First-principles data

| formula | symmetry | functional | remark | result |
|---|---|---|---|---|
| CaTi5Ag | No. 11 | r2SCAN | - | maximum local magnetic moment 0.95 μB; magnetization 0.00 T; magnitude of the spin polarization at the Fermi level 0.00 % |
| MnNi2Bi | No. 164 | r2SCAN+rVV10 | - | maximum local magnetic moment 3.78 μB; magnetization 0.89 T; magnitude of the spin polarization at the Fermi level 19 %; E(lowest non-FM order) − E(FM) 13 meV per magnetic atom |
| CuMnRh2O5 | No. 187 | r2SCAN+U | the magnetic order is undecided | maximum local magnetic moment 3.06 μB; magnetization 0.00 T |
| HoTi2Al | No. 139 | r2SCAN | 4f moments left out; the magnetic order is undecided | maximum local magnetic moment 0.49 μB; magnetization 0.07 T; magnitude of the spin polarization at the Fermi level 8 % |
| Co3Ni | No. 59 | r2SCAN | - | maximum local magnetic moment 1.93 μB; magnetization 1.65 T; magnitude of the spin polarization at the Fermi level 51 %; E(lowest non-FM order) − E(FM) 123 meV per magnetic atom |
| Mn2Ti3N5 | No. 123 | r2SCAN | - | maximum local magnetic moment 3.38 μB; magnetization 0.00 T; magnitude of the spin polarization at the Fermi level 0.00 %; E(lowest non-FM order) − E(FM) -46 meV per magnetic atom |
| Fe5Pt2 | No. 166 | r2SCAN | - | maximum local magnetic moment 3.12 μB; magnetization 2.02 T; magnitude of the spin polarization at the Fermi level 57 %; E(lowest non-FM order) − E(FM) 67 meV per magnetic atom |
| BiFeInTe4 | No. 2 | r2SCAN+rVV10 | - | maximum local magnetic moment 3.09 μB; magnetization 0.00 T; E(lowest non-FM order) − E(FM) -280 meV per magnetic atom |
| SrTi2H6 | No. 2 | r2SCAN | - | maximum local magnetic moment 0.36 μB; magnetization 0.00 T; magnitude of the spin polarization at the Fermi level 0.00 %; E(lowest non-FM order) − E(FM) -16 meV per magnetic atom |
| NaLaRe2O6 | No. 26 | HSE06 | - | maximum local magnetic moment 1.21 μB; magnetization 0.00 T; E(lowest non-FM order) − E(FM) -364 meV per magnetic atom |
| V2AgAl | No. 123 | r2SCAN | - | maximum local magnetic moment 1.75 μB; magnetization 0.00 T; magnitude of the spin polarization at the Fermi level 0.00 %; E(lowest non-FM order) − E(FM) -238 meV per magnetic atom |
| Co2FeRuS5 | No. 82 | r2SCAN+rVV10 | - | maximum local magnetic moment 2.88 μB; magnetization 0.06 T; magnitude of the spin polarization at the Fermi level 11 %; E(lowest non-FM order) − E(FM) -71 meV per magnetic atom |
| BaNiTiO4 | No. 1 | r2SCAN+U | - | maximum local magnetic moment 1.65 μB; magnetization 0.00 T; E(lowest non-FM order) − E(FM) -99 meV per magnetic atom |
| Na3Fe2IrAs3 | No. 59 | r2SCAN | - | maximum local magnetic moment 2.90 μB; magnetization 0.00 T; magnitude of the spin polarization at the Fermi level 0.00 %; E(lowest non-FM order) − E(FM) -163 meV per magnetic atom |
| Y2CuFeO5 | P31m | r2SCAN+U | - | maximum local magnetic moment 3.86 μB; magnetization 0.00 T; E(lowest non-FM order) − E(FM) -137 meV per magnetic atom |
| Mn3Co2Ge5 | No. 156 | r2SCAN | the magnetic order is undecided | maximum local magnetic moment 3.66 μB; magnetization 0.84 T; magnitude of the spin polarization at the Fermi level 18 %; E(lowest non-FM order) − E(FM) 1 meV per magnetic atom |